1. BaAgAmSe3 (Cmcm): r2SCAN+rVV10 mean atoms-in-molecules (AIM) charge on Ag 0.14 e, mean atoms-in-molecules (AIM) charge on Ba 1.46 e, mean atoms-in-molecules (AIM) charge on Am 1.61 e, mean atoms-in-molecules (AIM) charge on Se -1.07 e
2. CaAg2PuS4 (I-4m2): DFT-r2SCAN intraband plasma frequency 1.39 eV, root mean square (RMS) electron velocity on the Fermi surface 1.81 ×10⁵ m/s, electrical resistivity times electron MFP 74.5 ×10⁻¹⁶ Ω m², minimum plasma frequency 0.16 eV, Drude plasma energy (maximum over directions) 1.69 eV, ρλ product along the best axis 50.8 ×10⁻¹⁶ Ω m²
3. VNi5In (P4/mmm): DFT-r2SCAN C11 223 GPa, C12 137 GPa, C13 125 GPa, C33 234 GPa, C44 78.6 GPa, C66 117 GPa
4. La2Pt6Sb (C2/m): DFT-r2SCAN reflectance at 450 nm 46 %, reflectance at 550 nm 50 %, reflectance at 633 nm 55 %, reflectance at 650 nm 56 %
5. La3NiAl (P42/mnm): DFT-r2SCAN formation energy from the elements -0.3 eV/atom
6. Cs4Ca3Cl10 (I4/mmm): r2SCAN+rVV10 density of states effective mass for electrons 0.55 m₀, 300 K effective density of conduction-band states NC 1e+19 cm^-3, E_CB2 − E_CB1 0.11 eV, hole effective mass 5.5 m₀, DOS effective mass m*_DOS (holes) 8.4 m₀, effective valence band density of states (300 K) 6.2e+20 cm^-3
7. Ru (Fmm2): DFT-r2SCAN C_abs/V of a small sphere in water (400–700 nm) 5.1 μm²/μm³, C_abs/V of a small sphere in water (700–1350 nm) 2.2 μm²/μm³
8. CrNi12Ga3 (P4/mmm): DFT-r2SCAN (remark: metallic, and in good metals electrons carry most of the heat) Pugh's ratio B/G 2.11, speed of sound (longitudinal) 6.03 km s⁻¹, transverse elastic wave velocity vt 3.25 km s⁻¹, mean sound velocity vm 3.63 km s⁻¹, θD 485 K, theoretical minimum κL 1.4 W m⁻¹ K⁻¹